Computed values

Crystal, Symmetry, Case, Theory, Remark, Result
niobium monoarsenide, I41md, "suspended (001)-oriented film, 2.95 nm in thickness,, asymmetric slab of 20 atomic layers, ordered H adlayer (8.3 atoms/nm²) on the Nb-terminated top surface, 300 K, transport along the higher-conductivity in-plane <100> direction", PBEsol on rescaled r2SCAN geometries, not checked against measurements; functionals differ widely on its moments, "ballistic Landauer conductance per width 9.55 G₀/nm; Sharvin conductance per unit area 0.253 ×10¹⁵ S/m²; ballistic conductance per unit area relative to bulk 4.66; conductivity ratio σ/σ_bulk assuming equal, constant relaxation times 3.60; fraction of the adsorbate-free film's ballistic conductance along the same lattice direction 1.06"
Ru2Al3, I4/mmm, "free-standing 1.31 nm thick (110) film, 6 atomic layers, 300 K, current along [1-1-1]", RPBE on rescaled r2SCAN geometries, not checked against measurements, "ballistic Landauer conductance per width 6.75 G₀/nm; Sharvin conductance per unit area 0.396 ×10¹⁵ S/m²; ballistic conductance per unit area relative to bulk 1.23; conductivity ratio σ/σ_bulk assuming equal, constant relaxation times 0.875"
dimolybdenum nitride, I41/amd, "suspended (100)-oriented film, 0.21 nm in thickness,, 1 monolayer, 300 K, transport along [001]", PBEsol on rescaled r2SCAN geometries, not checked against measurements, "ballistic Landauer conductance per width 2.67 G₀/nm; Sharvin conductance per unit area 0.980 ×10¹⁵ S/m²; ballistic conductance per unit area relative to bulk 1.10; conductivity ratio σ/σ_bulk assuming equal, constant relaxation times 1.05; relative contribution of the higher-conductance spin channel to the ballistic conductance 50 %"
copper dialuminide, I4/mcm, "suspended (101)-oriented film, 0.75 nm in thickness,, conduction along [010] at 300 K, slab of 12 atomic layers cleaved to leave Al 0.34 Å above the underlying Cu plane on each face, ordered array of 4.3 N adatoms per nm² on the upper face", PBEsol on rescaled r2SCAN geometries, not checked against measurements; partly reconstructed from the ideal cut, G_ball/W (ΔEF = -0.2 eV) 4.72 G₀/nm; G_ball/W (ΔEF = -0.1 eV) 4.46 G₀/nm; G_ball/W (ΔEF = +0.1 eV) 4.51 G₀/nm; G_ball/W (ΔEF = +0.2 eV) 4.72 G₀/nm
osmium monosilicide, Pm-3m, "suspended (110)-oriented film, 0.42 nm in thickness,, 2-layer slab at 300 K, current in the [001] direction", RPBE on rescaled r2SCAN geometries, not checked against measurements, "ballistic Landauer conductance per width 5.70 G₀/nm; Sharvin conductance per unit area 1.05 ×10¹⁵ S/m²; ballistic conductance per unit area relative to bulk 2.30; conductivity ratio σ/σ_bulk assuming equal, constant relaxation times 0.879"
cobalt metal, P63/mmc, "suspended (0001)-oriented film, 0.79 nm in thickness,, 4 atomic layers thick, top surface covered by an ordered chlorine overlayer at 9.6 atoms nm⁻², T = 300 K, current ∥ [11-20]", DFT-PBEsol, not checked against measurements; a lower magnetic state may have been missed; the adsorbed atoms are so close that they probably repel and overlap, "ballistic Landauer conductance per width 9.38 G₀/nm; Sharvin conductance per unit area 0.917 ×10¹⁵ S/m²; ballistic conductance per unit area relative to bulk 0.822; conductivity ratio σ/σ_bulk assuming equal, constant relaxation times 0.745; percentage of ballistic conductance carried by majority-spin electrons 48 %; fraction of the adsorbate-free film's ballistic conductance along the same lattice direction 0.741"
titanium, P63/mmc, "suspended (10-10)-oriented film, 1.78 nm in thickness,, conduction along [1-210] at 300 K, 14 layers of atoms, each face ending in Ti and cut 0.85 Å above the layer beneath", PBEsol on rescaled r2SCAN geometries, not checked against measurements; functionals differ widely on its moments, G_ball/W (ΔEF = -0.2 eV) 13.1 G₀/nm; G_ball/W (ΔEF = -0.1 eV) 15.0 G₀/nm; G_ball/W (ΔEF = +0.1 eV) 17.9 G₀/nm; G_ball/W (ΔEF = +0.2 eV) 22.6 G₀/nm
RuSi, Pm-3m, "free-standing 1.86 nm thick (110) film, 9 atomic layers, 300 K, current along [001]", DFT-r2SCAN, not checked against measurements, G_ball/W (ΔEF = -0.2 eV) 15.9 G₀/nm; G_ball/W (ΔEF = -0.1 eV) 16.1 G₀/nm; G_ball/W (ΔEF = +0.1 eV) 15.1 G₀/nm; G_ball/W (ΔEF = +0.2 eV) 14.0 G₀/nm